## tetragonal Au4CaPt2 (space group I4/mmm)
WC results
density of states within about 0.4 eV of the Fermi level: 0.440 states/eV per atom

## 2Ha-tantalum diselenide, Pb_Ta, 25% Pb-doped
optB88-vdW results
density of states within about 0.4 eV of the Fermi level: 0.704 states/eV per atom